According to DFT (r2SCAN), the (103) surface of V2Tc2Si in I4/mmm has an E_vac − EF of 4.25 eV. At the DFT (r2SCAN) level, the (001) surface of TaIrAu in Pnma shows an E_vac − EF of 4.18 eV. At the r2SCAN+rVV10 level, the (211) surface of RhBi4 in Ia-3d shows an E_vac − EF of 3.92 eV. At the DFT (r2SCAN) level, ZnAgTh(10-12) surface in P63/mmc, No. 194 shows an E_vac − EF of 3.51 eV. At the DFT (r2SCAN) level, the (111) surface of MgPtGa2 in Cmcm shows an E_vac − EF of 4.07 eV. According to DFT (r2SCAN), Ga4CoTiGe(112) surface in P4/mmm, No. 123 (spin-restricted) has an E_vac − EF of 4.52 eV. According to DFT (r2SCAN), AlGa2Y(10-12) surface in P-3m1, No. 164 has an E_vac − EF of 3.84 eV. According to DFT (r2SCAN), AlNiLu2(111) surface in Fm-3m, No. 225 has an E_vac − EF of 3.02 eV.